Calculated properties

Q: What does LDA (VWN) give for FeCoMnNi (Pmmm, no. 47) (lattice fixed to that of FeCoPtNi)?
A: The DOS within ~0.2 eV of EF is 1.807 states/eV per atom, the DOS spin polarization near EF is 11.94 % and the largest atomic spin magnetic moment is 2.258 Bohr magnetons.

Q: What does PBE give for Ge3C (P3m1) (+4.5% shear strain between [1-100] and [0001])?
A: The DOS within ~0.2 eV of EF is 0.168 states/eV per atom.

Task: estimate the rev-vdW-DF2 result for Ag4NCl (P-6m2) (on the lattice of Na4NCl).
Answer: DOS within ~0.2 eV of EF 0.276 states/eV per atom

Task: estimate the r2SCAN result for GaInNSb (R3m, no. 160).
Answer: DOS within ~0.2 eV of EF 0.212 states/eV per atom